Simulation summary

| Compound | Case | Functional | Remark | Result |
|---|---|---|---|---|
| CsCl-type IrAl(110) / 4 atomic planes of bcc Ta(110) / CsCl-type IrAl(110) junction | layers named in order from the bottom, domain matching 4:6:4 in surface cells, strain within 3.1%, close-packed rows offset in azimuth by 16° then 16° relative to the preceding layer | r²SCAN + Landauer transport | this method missed its lab check on sharp joins of pure metals; an idealized interface | resistance-area product 12.2 fΩ m²; mean probability of electron backscattering at the interface 79.9 %; Landauer conductance per unit cross-sectional area 0.06534 ×10¹⁵ S/m² |
| asymmetric 48.9° grain boundary (1 -4 0)/(-10 -2 7) (Σ51) in CsCl-type IrAl | - | LAK + Landauer transport | the same calculation in r2SCAN missed its lab check on pure metals' clean boundaries; may not be converged | resistance-area product 10.5 fΩ m²; mean electron reflectivity seen from the (1 4̄ 0) grain 75.2 %; mean electron reflectivity seen from the (1̄0 2̄ 7) grain 74.7 %; Landauer conductance per unit cross-sectional area 0.07108 ×10¹⁵ S/m² |
| the Σ61 (954)[-111] symmetric tilt grain boundary in bcc Mo | - | PBEsol + Landauer transport | the same calculation in r2SCAN missed its lab check | resistance-area product 0.693 fΩ m²; mean probability of electron backscattering at the interface 46.2 %; Landauer conductance per unit cross-sectional area 0.6665 ×10¹⁵ S/m² |
| the asymmetric 33.6° grain boundary (-2 -13 5)/(-3 -3 2) (Σ33) in fcc Ir | - | PBEsol + Landauer transport | the same calculation in r2SCAN missed its lab check | resistance-area product 0.664 fΩ m²; mean electron reflectivity seen from the (2̄ 1̄3 5) grain 58.2 %; mean electron reflectivity seen from the (3̄ 3̄ 2) grain 55.9 %; Landauer conductance per unit cross-sectional area 0.8594 ×10¹⁵ S/m² |
| Σ99 (771)[1-10] symmetric tilt grain boundary in fcc Au | - | LAK + Landauer transport | the same calculation in r2SCAN missed its lab check; a lower structure may exist; may depend on the cell's size | resistance-area product 0.106 fΩ m²; mean probability of electron backscattering at the interface 8.70 %; Landauer conductance per unit cross-sectional area 0.8238 ×10¹⁵ S/m² |
| asymmetric 52.2° grain boundary (5 -11 3)/(-5 -9 7) (Σ31) in bcc W | - | LAK + Landauer transport | the same calculation in r2SCAN missed its lab check | resistance-area product 1.74 fΩ m²; mean electron reflectivity seen from the (5 1̄1 3) grain 56.6 %; mean electron reflectivity seen from the (5̄ 9̄ 7) grain 55.9 %; Landauer conductance per unit cross-sectional area 0.3239 ×10¹⁵ S/m² |
| the Au-rich antiphase boundary on (1 1 1) with displacement vector 1/2[1 0 0] in fluorite AuAl2 | - | PBEsol + Landauer transport | the same calculation in r2SCAN missed its lab check on pure metals' clean boundaries | resistance-area product 0.855 fΩ m²; mean probability of electron backscattering at the interface 39.5 %; Landauer conductance per unit cross-sectional area 0.4619 ×10¹⁵ S/m² |
| fcc Ir(111)/TaN(001)/fcc Ir(111) junction with 4 atomic layers of rock-salt TaN | layers given from bottom to top, coincidence supercell of 15:10:15 surface cells, strain ≤ 1.5%, close-packed directions rotated by 4° then 4° from one crystal to the next, leads in twin orientation | r²SCAN + Landauer transport | this method missed its lab check on sharp joins of pure metals; an idealized interface | resistance-area product 6.84 fΩ m²; mean probability of electron backscattering at the interface 92.8 %; Landauer conductance per unit cross-sectional area 0.1357 ×10¹⁵ S/m² |